The reaction Si-H + H2O → Si-OH + H2 of one molecule with one Si-H bond in amorphous hydrogenated silicon carbide (a-SiC:H) containing 42 at.% hydrogen (Si₄₀C₄₄H₆₀ model) (for one representative 1.48 Å bond, attacked Si with Si–H 1.48 Å and Si–C 1.85, 1.87 and 1.89 Å, leaving H bonded to 1 Si) was studied in r2SCAN on r2SCAN+rVV10 geometries (remark: barely checked against measurements; the glass is a bond-switching model; probably about 0.2 eV too low, to judge by coupled cluster on molecules), where its transition-state energy (relative to the free gas and the empty glass) equals 2.10 eV and its activation barrier (from the molecule's lowest state beside the bond) equals 2.25 eV. Within r2SCAN-D4//PBE0-D3(BJ), the gas-phase reaction InMe2(NH2) → InMe2 + NH2 (remark: not checked against measurements) is found to have a bond dissociation enthalpy at 298 K of 299.6 kJ/mol. Within RPBE//rev-vdW-DF2, adsorbed SiH₃ on the (110) surface of molybdenum (supercell area of 1.12 nm²) (remark: at best metastable in rev-vdW-DF2) is found to have a mean formation energy per adsorbate (3.6 per nm², against SiH4(g) and H2(g)) of -1.63 eV, a mean formation energy per adsorbate (4.5 per nm², against SiH4(g) and H2(g)) of -1.57 eV, a mean formation energy per adsorbate (5.3 per nm², against SiH4(g) and H2(g)) of -1.51 eV, a mean formation energy per adsorbate (6.2 per nm², against SiH4(g) and H2(g)) of -1.34 eV and a mean formation energy per adsorbate (7.1 per nm², against SiH4(g) and H2(g)) of -1.07 eV. Within harmonic transition-state theory on optB88-vdW//rev-vdW-DF2, bond cleavage in Ta(NH₃)* yielding Ta(NH₂)* + H* on ε-TaN(10-11) terminated by N atoms (remark: the same calculation in rev-vdW-DF2 missed its lab check on barriers; the barrier may be too low, as DFT didn't follow the whole path) is found to have a log10 of the forward rate constant in s⁻¹ (200 °C) of 10.2, a log10 of the forward rate constant in s⁻¹ (300 °C) of 10.6, a log10 of the forward rate constant in s⁻¹ (400 °C) of 10.8 and a log10 of the backward rate constant in s⁻¹ (300 °C, per site at unit coverages) of -1.8. bixbyite-type In₂O₃(111) with 0.6 HCl per nm² adsorbed on the clean surface (1.78 nm² supercell) was studied in r2SCAN+rVV10, where its mean Bader charge (added Cl bonded to 2 In) equals -0.69 e and its mean Cl-In bond length (added Cl bonded to 2 In) equals 2.731 Å. Within ωB97X-D3(BJ), gaseous ReI (name: rhenium monoiodide) (remark: a ground state's spin is unsure) is found to have a Hirshfeld charge on the Re atom of 0.25 e, a Hirshfeld charge on the I atom of -0.25 e, a Hirshfeld spin population on the Re atom of 5.65 and a Hirshfeld spin population on the I atom of 0.35. The etch step (*O)SiF3 + H2S(g) → *OH + SiF3(SH)(g) (H2S breaking the last Si-O back bond; once the site has reacted with 1 HF) on α-quartz SiO₂(0001) with a geminal silanol density of 9.7 nm⁻² (cell area 1.44 nm²) was studied in r2SCAN+rVV10, where its change in the cell's outward dipole (after the step, with any gaseous product gone, from the surface before the step) equals 0.04 e Å. Within r2SCAN+rVV10, the band of the bend of NH bonded to two Si (mixed with the antisymmetric Si-N stretch of NH bonded to two Si; 6 modes per cell) on (10-10)-oriented β-Si₃N₄ with 4.5 NH₂ and 4.5 NH surface species per nm² (1.3 nm² surface cell) (remark: such values missed their lab check in r2SCAN+rVV10) is found to have a harmonic wavenumber of the band's lowest mode of 1152 cm-1 and a harmonic wavenumber of the band's highest mode of 1170 cm-1. hfac* + NH₃* → Hhfac* + NH₂* on Rh(111) (Hhfac: hexafluoroacetylacetone (enol), hfac: hexafluoroacetylacetonate) was studied in harmonic transition-state theory on RPBE//rev-vdW-DF2 (remark: a lower minimum lies just before the saddle), where its log10 of the forward rate constant in s⁻¹ (200 °C, per site at unit coverages) equals 3.4, its log10 of the forward rate constant in s⁻¹ (300 °C, per site at unit coverages) equals 4.9 and its log10 of the forward rate constant in s⁻¹ (400 °C, per site at unit coverages) equals 6.0. an O vacancy with 2 added H atoms near the amorphous Al₂O₃/bixbyite In₂O₃(001) interface (in the amorphous Al₂O₃, 0.1 Å away from interface 1) was studied in HISS (remark: one site in one model; shallow levels aren't counted; the passivant doesn't stay bonded at the defect; the defect moves or rebonds away from this site; includes a wider rearrangement of the stack), where its stable charge across the gap of bixbyite In2O3 equals 4 e. dissociative ionization of gas-phase SnH₂Br₂ by electron impact to give SnHBr₂⁺ + H + 2e⁻ was studied in r2SCAN-D4//ωB97X-D3(BJ) (remark: not checked against measurements), where its thermochemical threshold energy at 0 K equals 10.87 eV. the formation of Ir(acac)* and CH₃C(O)CC(CH₃)O* from the adsorbed acetylacetonato complex Ir(CH₃C(O)CC(CH₃)O)(acac) on Ir(211) (acac: acetylacetonate) was studied in harmonic transition-state theory on r2SCAN+rVV10//rev-vdW-DF2 (remark: the same calculation in rev-vdW-DF2 missed its lab check on barriers), where its log10 of the forward rate constant in s⁻¹ (200 °C) equals 3.3, its log10 of the forward rate constant in s⁻¹ (300 °C) equals 4.8, its log10 of the forward rate constant in s⁻¹ (400 °C) equals 5.8 and its log10 of the backward rate constant in s⁻¹ (300 °C, per site at unit coverages) equals 3.3. the surface step CH₃NC(CH₃)NCH₂* + O* → CH₃NC(CH₃)NCH* + OH* on the (10-15) face of ruthenium was studied in rev-vdW-DF2 (remark: this method missed its lab check), where its activation barrier from the separately adsorbed reactants equals 1.71 eV. ZrBi₂ (space group No. 58) (at the r2SCAN equilibrium geometry, lattice constants ordered c < a < b) was studied in LAK (remark: without dispersion, so weakly bound layers or chains may lie too far apart), where its product ρλ of resistivity and mean free path (constant mean free path, along a) equals 136 ×10⁻¹⁶ Ω m², its product ρλ of resistivity and mean free path (constant mean free path, along b) equals 60.8 ×10⁻¹⁶ Ω m², its product ρλ of resistivity and mean free path (constant mean free path, along c) equals 76.5 ×10⁻¹⁶ Ω m² and its product ρλ of resistivity and mean free path (constant mean free path, from the conductivity's mean over directions) equals 81.3 ×10⁻¹⁶ Ω m². Within RPBE//r2SCAN+rVV10, the removal of one surface atom as NiBr2(g) on Br-adsorbed NiSi(010) (10.6 atoms/nm² on the bare surface, Pnma setting with b shortest) (1.13 nm² supercell) (remark: not checked against measurements; a rebuilt layer, which a real surface needn't reach; an upper bound; the starting surface has a lower form) is found to have a removal energy (at the easiest site found, with any ligands taken from the surface) of 2.17 eV. Within ωB97X-D3(BJ), gaseous AlCl3(py)⁺ (doublet, cation of: trichloro(pyridine)aluminium) is found to have a zero-point energy of 2.652 eV. The band of the symmetric C-H stretch of CH3 bonded to Si (3 modes per cell) at the reacting site after the step O-H* + SiMe3Cl → O-SiMe3* + HCl on hydroxylated monoclinic HfO₂(-111) slab carrying 2.3 bridging and 2.3 terminal OH groups per square nanometer (1.3 nm² surface cell) was studied in PBEsol (remark: such values missed their lab check in r2SCAN+rVV10; the product may have lower forms), where its harmonic wavenumber (intensity-weighted mean) equals 2932 cm-1. Within RPBE, the V_Co-Mo_Co associate in CaF2-type cobalt disilicide (lowest-energy structure on the migration pathway) (remark: not checked against measurements) is found to have a lowest principal value of the elastic dipole (positive if it expands the crystal) of 2.5 eV, a middle principal value of the elastic dipole (positive if it expands the crystal) of 6.6 eV and a highest principal value of the elastic dipole (positive if it expands the crystal) of 7.3 eV. Within a collision-limit estimate on ωB97M(2)//PBE0-D3(BJ), the gas-phase reaction Ge(tBu)Cl3 → GeCl3 + tBu (remark: not checked against measurements) is found to have a log10 of an upper bound on the high-pressure rate constant in s⁻¹ (200 °C) of -14.5, a log10 of an upper bound on the high-pressure rate constant in s⁻¹ (300 °C) of -8.3 and a log10 of an upper bound on the high-pressure rate constant in s⁻¹ (400 °C) of -4.0. Within ωB97M-V//ωB97X-D3(BJ), the gas-phase dissociation ZnH(SMe)⁺ → Zn(SMe)⁺ + H (remark: not checked against measurements) is found to have a dissociation energy at 0 K of 2.36 eV. Within PBEsol on HSE06 geometries, the V_Si-Ge_Si associate in diamond cubic silicon (charge -1, spin 3/2, about C3v symmetry, nucleus: Ge with 3 Si at 2.44 Å, part of the defect, 3.43 Å from the atom with the most spin) (remark: the ground state is unsure) is found to have a net spin on the atom (in its Voronoi cell) of 0.242 electrons. Within HSE06 on r2SCAN+rVV10 geometries, a substrate-free ZrO₂ film with a thickness of 6 cation layers, cut parallel to the (001) plane of the polar Pca21 crystal (c as the polar axis, biaxial strain of +3%, no adsorbates, positive and negative faces defined by the unrelaxed slab's polarization) (remark: not checked against measurements; the film left that phase as it relaxed, and what it became depends on the search) is found to have an excess energy per surface area (mean of both faces, relative to the equally strained crystal) of 1.146 J/m², an energy relative to the bulk monoclinic (P21/c) phase without strain of 481.1 meV per cation and a vacuum level at the polarization's positive face minus that at its negative face of -0.01 eV. Within LDA on PBEsol geometries, randomly distributed O interstitials in titanium disilicide (space group No. 63) (3.0 defects per 100 lattice sites) is found to have a density of states at the Fermi level of 0.31 states/(eV atom). Within PBEsol, Zr-substituted perovskite CaTiO₃ (4 Zr on Ti sites per 8 formula units) (one quasi-random atomic arrangement, lattice vectors frozen at their stress-free values, symmetry P1, pseudo-cubic axes a, b, c from shortest to longest, one domain at 0 K) (remark: the same calculation in r2SCAN+rVV10 missed its lab check; the cell is polar, so this may be a frozen ferroelectric's response; r2SCAN+rVV10 overestimates undoped CaTiO3's permittivity) is found to have a mean static permittivity of 60.6, a static permittivity along a of 83.5, a static permittivity along b of 50.3 and a static permittivity along c of 47.9. An In atom (bonded to 5 O; 3.13 Å from the defect) at interstitial H (charge +1; as a hydroxyl; nearest metals In at 2.5 Å, Ga at 2.7 Å, In at 2.7 Å, In at 2.8 Å and In at 3.1 Å) in a-InGaZnO (In:Ga:Zn = 2:1:1) was studied in LAK on r2SCAN geometries (remark: such values missed their lab check, which had only other elements; a learned potential made the glass), where its quadrupole coupling C_Q of ¹¹⁵In equals -231 MHz. a complex of added H and an N dangling bond (two Si nearest neighbors) in the vicinity of the Si₂N₂O/Si(001) interface (in the amorphous Si₂N₂O, 3.2 Å away from interface 2) was studied in r²SCAN (remark: one site in one model; a lower structure may be missing; not checked against measurements), where its passivation reaction energy (negative if exothermic) exchanging atoms with H2 molecules (Fermi level at mid-gap of Si) equals -1.98 eV. Within PBEsol on HSE06 geometries, a Hᵢ center in rutile (titanium dioxide) (charge 0, spin 1/2, about C1 symmetry, nucleus: O with 3 Ti at 1.89 to 2.05 Å, 2.05 Å from the atom with the most spin) is found to have an isotropic ¹⁷O hyperfine coupling a of 2.07 MHz, an axial ¹⁷O hyperfine coupling b (A∥ = a + 2b) of -1.25 MHz and a net spin on the atom (in its Voronoi cell) of 0.009 electrons. Within r2SCAN+rVV10, the reaction [C6H6N]* + MoO2Cl2 → Cl* + [C6H6N]MoO2Cl at a full inhibitor layer of aniline (bound by aniline + OH* → C6H6N* + H2O; 4.3 per nm²), less one molecule per cell, on amorphous InGaZnO₄ with 6.9×10¹⁴ OH/cm² (surface cell area 1.16 nm²) (remark: not checked against measurements; one patch of a glass that a learned potential made; the slab has a lower form) is found to have a reaction energy (from the separated reactants to the separated products) of 0.80 eV. Within PBEsol, gallium nitride (space group No. 186) (wurtzite, uniaxial strain perpendicular to the (0001) plane, in-plane lattice parameters fixed) is found to have a true tensile stress (at 1.2% tensile strain) of 4.46 GPa, a true tensile stress (at 3% tensile strain) of 10.8 GPa, a true tensile stress (at 6% tensile strain) of 20.2 GPa, a true tensile stress (at 9% tensile strain) of 27.6 GPa, a true tensile stress (at 12% tensile strain) of 32.0 GPa and a true tensile stress (at 13.3% tensile strain) of 32.3 GPa. gaseous CBr2I (name: dibromoiodomethyl radical) was studied in ωB97M-V//ωB97X-D3(BJ), where its C 2p share of the extra electron's orbital in the relaxed anion equals 35 %, its Br 4p share of the extra electron's orbital in the relaxed anion equals 26 %, its C 2s share of the extra electron's orbital in the relaxed anion equals 19 %, its I 5p share of the extra electron's orbital in the relaxed anion equals 17 % and its root-mean-square radius of the extra electron's orbital in the relaxed anion equals 2.0 Å. the reaction Ti(N(CH3)2)3Cp(g) + 2 [AlCl3]2(g) + 13/2 H2(g) → Al3Ti(s) + AlHCl2(g) + 3 CH3NCH2(g) + 5/2 C2H4(g) + 10 HCl(g) was studied in ωB97M(2) with measured sublimation enthalpies and rev-vdW-DF2's formation energy of the solid (remark: the same calculation in ωB97M-V missed its lab check), where its reaction enthalpy at 298 K equals 17.10 eV. Within r2SCAN+rVV10, 4H-SiC(0001), with one H on each top Si atom, after adsorbing 24.4 O per nm² (0.98 nm² supercell) (remark: a rebuilt layer, which a real surface needn't reach; on the hexagonally stacked one of this polytype's two terraces) is found to have a mean Bader charge before the modification (surface Si bonded to 1 O of the added atoms) of 2.89 e, a mean Bader charge after the modification (surface Si bonded to 1 O of the added atoms) of 3.02 e, a mean length of the intact back bonds to C before the modification (surface Si bonded to 1 O of the added atoms) of 1.885 Å and a mean length of the intact back bonds to C after the modification (surface Si bonded to 1 O of the added atoms) of 1.876 Å.